Simulation summary

| formula | symmetry | case | theory | remark | result |
|---|---|---|---|---|---|
| Ga$_6$TeSe$_2$S$_3$ | - | 2D form, uniaxial strain ε$_{xx}$ = +0.8%, x ∥ shortest lattice vector | GGA-PBEsol | - | hole mass (harmonic mean over directions) 0.261 m_e; energy relative to the unstrained cell 0.340 meV/atom; uniaxial stress, positive in tension 0.541 N/m |
| GaBN2 | Pmm2 | on the lattice of AlBN2 | rev-vdW-DF2 | doubtful | hole mass (harmonic mean over directions) 0.738 m_e |
| ZnCdSeTe | Pmm2 | uniaxial strain ε = +1% along [010] | GGA-PBEsol | - | hole mass (harmonic mean over directions) 0.151 m_e; energy relative to the unstrained cell 0.435 meV/atom; uniaxial stress, positive in tension 0.546 GPa |
| α-LiGaO2 | R-3m | +1.2% uniaxial strain along [11-20] | GGA-PBEsol | doubtful | hole mass (harmonic mean over directions) 1.556 m_e |
| CuBiS2 | Pnma | +1.2% biaxial strain in the (001) plane | PBEsol+U | - | hole mass (harmonic mean over directions) 1.399 m_e |
| KNaBi$_2$O$_6$ | R3 | - | GGA-PBE | doubtful | hole mass (harmonic mean over directions) 6.014 m_e |
| Si$_2$COS | Cc | uniaxial strain ε = -0.8% along [010] | WC | - | hole mass (harmonic mean over directions) 1.228 m_e |
| scheelite SrWO4 | I41/a | - | GGA-PBE | doubtful | hole mass (harmonic mean over directions) 2.489 m_e |
| GeSiO4 | P21/c | - | GLLB-SC | - | hole mass (harmonic mean over directions) 1.488 m_e |
| YCl$_3$ | P6$_3$/m | at a pressure of 1 GPa | rSCAN | doubtful | hole mass (harmonic mean over directions) 2.064 m_e |
| In$_2$PCl | P-6m2 | - | r²SCAN | - | hole mass (harmonic mean over directions) 1.307 m_e |
| InGaAl2O6 | R3 | -1.5% axial strain in the [11-20] direction | GGA-PBE | doubtful | hole mass (harmonic mean over directions) 1.624 m_e |
| CsCNS | Pnma | +1% (001) biaxial strain, out-of-plane dimension fixed | PBE+D3(BJ) | - | hole mass (harmonic mean over directions) 5.035 m_e |
| NaLiS$_2$ | P6$_3$/mmc | +2.25% (0001) biaxial strain, out-of-plane dimension fixed | LDA | - | hole mass (harmonic mean over directions) 0.681 m_e; energy relative to the unstrained cell 4.870 meV/atom; mean in-plane stress, positive in tension 1.915 GPa |
| Sr$_2$TiSnO$_6$ | I4/m | - | optB88-vdW | doubtful | hole mass (harmonic mean over directions) 1.849 m_e |
| Sn$_2$SiGeO$_8$ | Pmmm | +1% [100] uniaxial strain, lateral dimensions fixed | r2SCAN+D3(BJ) | - | hole mass (harmonic mean over directions) 1.740 m_e |